DFT-HSE06 run on Ba3Mo2O9 [R-3c] finished: volume = 14.8 Å³ per atom
r2SCAN0 run on Ca23MgZr4O32 [Cmmm] finished: volume = 14.2 Å³ per atom
DFT-r2SCAN run on MnNi2 [I41/amd] finished: volume = 11.5 Å³ per atom
DFT-r2SCAN run on Na5Ru19P12 [P-62m] finished: volume = 14.5 Å³ per atom
DFT-r2SCAN run on Ti2SnO5 [Pmmn] finished: volume = 12.8 Å³ per atom
rev-vdW-DF2 run on Bi2TeS2 [R3m] finished: volume = 28.8 Å³ per atom
DFT-r2SCAN run on Y3Cu4Si4 [Immm] finished: volume = 16.7 Å³ per atom
DFT-r2SCAN run on Hf8Ti2FeSb5 [I422] finished: volume = 20.2 Å³ per atom